Calculated properties

Task: estimate the HSE06 fit to orders, Monte Carlo result for LiCu3Mn5O12 (I2_12_12_1, no. 24) (transition: Curie).
Answer: Curie point from an HSE06 fit to magnetic orderings 123 K

Task: estimate the HSE06 result for AgPF6 (Fm-3m, no. 225).
Answer: calculated min. direct gap 5.47 eV

Q: What does r2SCAN give for Ti2RuO6 (P21/c)?
A: The heat of formation is -2.6 eV atom⁻¹.

Task: estimate the the RPA on formation and cohesion (on r2SCAN's orbitals) result for half-Heusler TiIrAs (remark: from hcp Ti and grey As).
Answer: E_f (RPA) -0.85 eV atom⁻¹

Q: What does r2SCAN+rVV10 give for Nb3SbS6 (P-62m)?
A: The calculated density is 4.85 g/cc, the E_hull (compound itself excluded from the hull) is 33 meV atom⁻¹, the cohesive energy is 5.25 eV atom⁻¹ and the total DOS at the Fermi energy is 0.04 per eV per atom.

Q: What does r2SCAN give for Ti5Si3C (P6_3/mcm, no. 193)?
A: The shear modulus is 120 GPa and the E is 287 GPa.

Task: estimate the r2SCAN result for Sr3PbS (Cmcm, no. 63).
Answer: incompressibility 32 GPa

Task: estimate the r2SCAN+U result for Fe5O8 (Pmna).
Answer: calculated density 4.70 g/cc and E_hull (compound itself excluded from the hull) 80 meV atom⁻¹

Task: estimate the r2SCAN result for Ba2LaAg2 (Cmcm, no. 63).
Answer: calculated density 5.67 g/cc, E_hull (compound itself excluded from the hull) 40 meV atom⁻¹, cohesive energy 2.92 eV atom⁻¹ and total DOS at the Fermi energy 0.85 per eV per atom

Q: What does r2SCAN+U give for SrFeP2O7 (P2_1/c, no. 14)?
A: The volume is 13 Å³/atom.

Q: What does r2SCAN give for Sm3YS4 (Pm-3m, no. 221)?
A: The calculated density is 6.20 g/cc, the E_hull (compound itself excluded from the hull) is 13 meV atom⁻¹ and the total DOS at the Fermi energy is 0.46 per eV per atom.

Q: What does r2SCAN give for SrZnSn5 (R3m)?
A: The magnetic moment per atom is 0.0 μB/atom.